Calculated properties

At the PBEsol level, a (10-10) slab of Zr₂TaC₃ (P-3m1, no. 164) (5.6 Å thin film) shows a specific surface energy of 3.60 J m-2.
At the revTPSS level, the (11-20) surface of InGaAlSb3 (P3m1) (8.9 Å film) (remark: doubtful: it includes the strain energy of another functional's geometry) shows a specific surface energy of 0.43 J m-2.
According to PET-OMAD-S (machine-learned potential), the (0001) surface of Li3Ag (P63/mmc) (7.0 Å film) has a specific surface energy of 0.60 J m-2.
According to PET-MAD-S 1.6 (machine-learned potential), a (100) slab of ZrCuSi₂ (P4/nmm, no. 129) (7.4 Å thin film) has a specific surface energy of 1.98 J m-2.